Task: estimate the hybrid DFT (HSE06) result for indium(I) bromide (InBr) in Cmcm, orthorhombic.
Answer: static dielectric constant 44
Experimentally, InBr (Cmcm) has a static permittivity of 34.7.

Q: What does revTPSS give for rhombohedral boron carbide?
A: The bulk modulus B_0 is 231 GPa.
Experiment gives it a bulk modulus of 247 GPa.

Task: estimate the rVV10 result for Co2TiSi in Fm-3m, cubic.
Answer: volume 12 Å³/atom

Task: estimate the DFT (PBEsol) result for CaCuP2O7 in P21/c, monoclinic.
Answer: high-frequency dielectric constant ε_∞ 3.64